CdMnSi (P4/nmm) (on the lattice of MgMnSi) was studied in MS2, where its net magnetic moment μ equals 0.68 μ_B/atom. Zr4FeNiSb2 (Pm) was studied in MACE-MPA-0 (machine-learned potential) (remark: without LO-TO splitting), where its highest-frequency Γ mode without LO–TO splitting equals 184 cm⁻¹. Ca2In6Cd (P-3m1) was studied in MACE-MPA-0 (machine-learned potential), where its volume equals 27.5 Å3/atom. BaIn6Al2 (P4/mmm) was studied in HSE06, where its volume equals 26.8 Å3/atom. Within HISS, NbS2 (R-3m) is found to have an average DOS within approximately ±0.2 eV of the Fermi level of 0.511 states/eV per atom and a ⟨vF⟩ of 5.265 10⁵ m/s. cubic double perovskite Ba2UZnO6 was studied in r2SCAN (remark: doubtful), where its hole effective mass (harmonic mean over directions) equals 1.362 mₑ. Pb4Sb6S13 (P1) (at p = 1 GPa) was studied in SG4, where its average electron effective mass equals 0.32 mₑ. Within LDA+SOC, RaCrF6 (R-3m) is found to have an average DOS within approximately ±0.2 eV of the Fermi level of 0.934 states/eV per atom and a maximum site-projected spin moment of 1.657 μ_B. Pb3Hg2ZnTe6 (Cm) was studied in r2SCAN, where its mean Pb-site bond distance (CN = 4) equals 3.186 Å. Within TM, Zr2Cr2CN3 (Imm2) (spins alternating (001) planes) is found to have a net magnetic moment μ of 0.00 μ_B/atom. Within r2SCAN+SOC, LaErCu2Si2 (P-3m1) is found to have an average DOS within approximately ±0.2 eV of the Fermi level of 0.489 states/eV per atom, a maximum site-projected spin moment of 2.811 μ_B and a largest magnitude of the atomic orbital moment μL of 0.962 μ_B. Within r2SCAN+rVV10, C2H2Cl4 (P21/c) (at p = 1 GPa) is found to have a volume of 16.2 Å3/atom. CsRbK2Sr4Bi4 (I4mm) (-0.8% biaxial strain in the (001) plane) was studied in r2SCAN, where its average electron effective mass equals 0.19 mₑ. Within MS0, TaPCl (Cm) (biaxially strained by +1% in the (001) plane) is found to have an average DOS within approximately ±0.2 eV of the Fermi level of 0.265 states/eV per atom. Sc9Al3N2 (P-3m1) (at 4 GPa) was studied in r2SCAN, where its calculated electronic band gap equals 0.00 eV. Within r2SCAN, a sheet of AmOBr (+0.75% equibiaxial in-plane strain) (remark: doubtful) is found to have an E_vac − EF of 5.71 eV. Within optB88-vdW, Cd6Zn2Se5Te3 (P3m1) (shear strain of +0.75% between the [0001] and [1-100] directions) (remark: doubtful: the gap is so narrow that the bands may be crossed or inverted) is found to have a calculated electronic band gap of 0.05 eV. AgAu5In4Sb4 (P-1) (at 6 GPa) was studied in BEEF-vdW, where its average DOS within approximately ±0.4 eV of the Fermi level equals 0.354 states/eV per atom. Within PBEsol, CdHgOTe (P-4) is found to have a volume of 24.0 Å3/atom. In4GaAlN3As3 (Cm) (at p = 15 GPa) was studied in PBEsol, where its volume equals 15.9 Å3/atom. HoPo (I4/mmm) (biaxially strained by +1% in the (001) plane) was studied in HSE06 (remark: doubtful: the cells may be in different spin or electronic states, so their differences needn't come from the stated change), where its net magnetic moment μ equals 0.01 μ_B/atom. Within TM, BaMnO2 (P3121) is found to have a maximum site-projected spin moment of 4.257 μ_B. Within rev-vdW-DF2, SnV2S5Te (P3m1) is found to have a net magnetic moment μ of 0.15 μ_B/atom. In2Al5Sb6As (R3m) (-1.5% biaxial strain in the (0001) plane) was studied in HSE06, where its cell length a equals 4.323 Å, its lattice parameter c equals 76.04 Å, its density equals 4.736 g cm⁻³, its mean NN distance equals 2.651 Å, its minimum distance from As to its nearest neighbors equals 2.589 Å and its d_max from As to its first coordination shell equals 2.644 Å.